bare Al(111), reaction W(CO)6 → W(CO)5* + CO* (dissociative adsorption), 1.10 nm² cell by r²SCAN+rVV10 => TS bond length of the W–C bond that is cleaved 2.90 Å, lower bound on the imaginary mode frequency at the first-order saddle point 21 cm^-1